formula  theory  remark  electron barrier [eV]  hole barrier [eV]
Cmcm ScSi(111) on I-42m Ag2ZnSnS4(103)  r²SCAN+rVV10 with HSE06 band edges  this method failed a lab check: a barrier's change between two metals on one substrate  0.85  0.48
GaN (0001)–TiTe interface  r²SCAN with HSE06 band edges  this method failed its lab check  0.20  2.96
β-Ga2O3 (001)–Ta2C interface  r²SCAN with HSE06 band edges  this method failed its lab check  0.21  3.98
VSi2 on CdTe(001)  r²SCAN with HSE06 band edges  this method failed a lab check: a barrier's change between two contacts on one III–V crystal; this method failed a lab check: a barrier's change between two nitrides or other such compounds on Si or Ge  0.51  0.73
monolayer MoSi2N4 on Pt(100)  r²SCAN+rVV10 with HSE06 band edges  this method failed a lab check: a barrier's change between two contacts, against spectra  1.269  1.108
F-terminated diamond (001)–HfOs interface  r²SCAN with HSE06 band edges  this method failed its lab check  0.39  4.90
Ge (001)–Ru2B3 interface  r²SCAN with HSE06 band edges  this method failed its lab check  0.55  0.10
Si (111)–CoGa3 interface  r²SCAN with HSE06 band edges  this method failed its lab check  0.63  0.49
GaAs (001)–ZrAl3 interface  r²SCAN with HSE06 band edges  this method failed its lab check  0.69  0.53
HoRh (110) [Pm-3m]/MgAl2C2 (0001) [P-3m1]  r²SCAN+rVV10 with HSE06 band edges  this method failed a lab check: a barrier's change between two metals on one substrate; 4f levels left out  1.55  0.97
R-3m HgIn(10-14) on P21/c Ca3WO6(001)  r²SCAN+rVV10 with HSE06 band edges  this method failed a lab check: a barrier's change between two metals on one substrate  0.89  3.73
Imm2 Cu2GeTe3(010) on P-43n Ag3PO4(110)  r²SCAN+rVV10 with HSE06 band edges  this method failed a lab check: a barrier's change between two metals on one substrate  0.72  1.04
Au3Cu on AlN(0001)  r²SCAN with HSE06 band edges  this method failed its lab check  2.20  3.41
InAlAs2 (001)–RhTe interface  r²SCAN with HSE06 band edges  this method failed its lab check  0.44  0.92
Bi (0001) contact to ML HfS2  r²SCAN+rVV10 with HSE06 band edges  this method failed a lab check: a barrier's change between two contacts, against spectra  0.228  1.825
monolayer WS2 on Ru(10-10)  r²SCAN+rVV10 with HSE06 band edges  this method failed a lab check: a barrier's change between two contacts, against spectra  0.901  1.165